First-principles data

According to ωB97X-D3(BJ), the post-reaction complex of the gas-phase protolysis ReF6 + N2H4 → Re(NH2NH)F5 + HF (calculated as a doublet) (remark: spin-contaminated) has a scissile Re–F bond distance of 3.72 Å, a MBO of the Re–F bond that breaks in the reaction of 0.03, a scissile H–N bond distance of 2.70 Å, a MBO of the H–N bond that breaks in the reaction of 0.00, a Re–N distance (bond formed in the reaction) of 2.00 Å and a Mayer bond order (MBO) of the Re–N bond created during the reaction of 0.98. According to ωB97X-D3(BJ), the gas-phase protolysis transition state [ReF6···(CH3)3CNH2]‡ leading to Re((CH3)3CNH)F5 + HF (doublet reaction channel) has a breaking rhenium–fluorine bond distance of 2.42 Å, a Re–F Mayer BO (bond being broken) of 0.32, a breaking hydrogen–nitrogen bond distance of 1.36 Å, a H–N Mayer BO (bond being broken) of 0.33, a length of the forming Re–N bond of 2.03 Å and a Mayer bond order of the forming Re-N bond of 0.98.